Calculations on gaseous isoprene (name: 2-methyl-1,3-butadiene) with ωB97X-D3(BJ) yield a Hirshfeld charge on each CH2 group of -0.01 e, a Hirshfeld charge on the CH group of 0.00 e, a Hirshfeld charge on the C atom that bears no H of -0.02 e and a Hirshfeld charge on the CH3 group of 0.04 e.